First-principles data

Compound	Symmetry	System	Method	Result
anticotunnite lithium sulfide	-	-	DFT-HSE06	calculated band gap 4.94 eV
K2YScSe4	P2/m	-	r²SCAN+rVV10	density 4.04 g/cm³; formation energy ΔEcp relative to the most competing phases 10 meV/atom; atomization energy per atom 4.62 eV/atom
TlF	P4/nmm	start: r²SCAN	G0W0 from r²SCAN	minimum direct gap from r²SCAN-based G₀W₀ 4.72 eV; difference between the direct and fundamental band gaps (G0W0 from r2SCAN) 0.15 eV
Cs₃(PF₆)₂Br	R-3c	-	r²SCAN+rVV10	calculated minimum vertical gap between the valence and conduction bands 4.91 eV
CaZn₂	P6/mmm	-	DFT-PBEsol	volume per atom 20.8 Å^3/atom
Li₄MoO₅	P-1	-	DFT-HSE06	calculated band gap 4.34 eV
TlErP2Se6	P21	-	r²SCAN+rVV10	static εr 12.5
Ba₂SrTaO₅(OH)	P1	-	DFT-r2SCAN	density 6.35 g/cm³; formation energy ΔEcp relative to the most competing phases 25 meV/atom; atomization energy per atom 5.94 eV/atom
Au2Se	Pn-3m	-	DFT-r2SCAN	volume per atom 28.3 Å^3/atom
Cs₂IrReO₈	I-42m	no spin	DFT-r2SCAN	volume per atom 22.1 Å^3/atom
Sr2Re3O12Cl	P-1	-	DFT-r2SCAN	formation enthalpy -2.23 eV/atom
Ga(NH2)Te	Cmc21	-	HSE06+D3	net magnetization 0.00 μ_B/atom
HgTaS₂	Pmc2₁	-	r²SCAN+rVV10	formation enthalpy -0.92 eV/atom
Ca₂ZnH₆	Fm-3m	-	DFT (LDA)	volume per atom 9.2 Å^3/atom
LuCuSnS₃	Cmcm	-	DFT-r2SCAN	net magnetization 0.00 μ_B/atom
Hg₂RhSeF₅	Cm	-	r²SCAN+D4	net magnetization 0.00 μ_B/atom
Ag₂BaSiTe₄	I-42m	-	r²SCAN+rVV10	density 5.88 g/cm³; formation energy ΔEcp relative to the most competing phases 16 meV/atom; atomization energy per atom 3.54 eV/atom
K₂MgPd₂	P4/nmm	-	DFT-r2SCAN	net magnetization 0.00 μ_B/atom
ScCuSn	F-43m	-	DFT-PBEsol	bulk resistivity at room temperature 29.7 uOhm cm
calcium orthostannate (Ca₂SnO₄)	Pbam	-	DFT-r2SCAN	electron DOS mass 0.39 m0; lightest principal electron mass 0.33 m0; electron effective mass in the heaviest direction 0.46 m0; energy separation to the next conduction band at the CBM 1.55 eV; valence-band DOS effective mass 7.22 m0; hole effective mass in the lightest direction 2.16 m0
RbTaB₂O₆	Cm	-	DFT-r2SCAN	density 4.49 g/cm³; atomization energy per atom 6.59 eV/atom
wurtzite ZnO	P63mc	-	at 0 K, r²SCAN	max. clamped EO coefficient rij 4.06 pm/V; n³r^S in the optimum orientation 37.6 pm/V; max. n³r^S/ε (ε parallel to the field) 3.89 pm/V
Sc₃Be₄B₄	I4/mmm	-	DFT-PBEsol	formation enthalpy -0.45 eV/atom
1T-Lu₂CCl₂	P-3m1	-	DD-r²SCANH with spin-orbit coupling	calculated band gap 1.99 eV